Calculated properties

Formula; Theory; Result
fluorite CaF2(111) deposited on orthorhombic AgCuS(001); r²SCAN+rVV10 with HSE06 band edges; "valence band offset of CaF2 with respect to AgCuS -4.75 eV; conduction band offset of CaF2 with respect to AgCuS 3.61 eV"
cubic SiGe(110) deposited on cubic BP(110); r²SCAN+rVV10 with HSE06 band edges; "valence band offset of SiGe with respect to BP 0.375 eV; conduction band offset of SiGe with respect to BP -0.567 eV"
Pnma GeS(001) on F-43m TiNiSn(110); r²SCAN+rVV10 with HSE06 band edges; "valence band offset of GeS with respect to TiNiSn -0.131 eV; conduction band offset of GeS with respect to TiNiSn 0.962 eV"
tetragonal Bi2O2Se(101) deposited on hexagonal ZnS(10-10) [4H polytype]; r²SCAN+rVV10 with HSE06 band edges; "valence band offset of Bi2O2Se with respect to ZnS 0.315 eV; conduction band offset of Bi2O2Se with respect to ZnS -2.18 eV"